Calculated properties

We ran HSE06//r²SCAN+rVV10 on the removal of one surface atom as ZrBr4(g) on hydroxylated m-ZrO₂(001) (7.5 bridging OH nm⁻²) after exchange of 5.6 OH nm⁻² for Br (A = 1.07 nm² per surface cell) (remark: not checked against measurements; an upper bound) and found that its removal energy of the most easily removed site found, with surface species providing any ligands is 2.19 eV. When the band of the Si-O stretch of OH bonded to Si (mixed with the motion of the slab's own bonds; bend of OH bonded to Si; 5 modes per cell) at the reacting site before the step Hf-O-H* + TiCl4 → Hf-O-TiCl3* + HCl (earlier: HfCl4 binds at O-H and loses Cl as HCl, then H2O replaces the grafted group's Cl with OH, releasing HCl (three times)) on hydroxylated (101) face of α-cristobalite SiO₂ with 4.9 OH nm⁻² present as single silanols (A_cell = 1.6 nm²) is calculated with r²SCAN+rVV10 (remark: such values missed their lab check in r2SCAN+rVV10), the intensity-weighted centroid of the harmonic frequencies is 943 cm⁻¹ and the harmonic vibrational frequency upon H-to-D isotopic substitution is 920 cm⁻¹.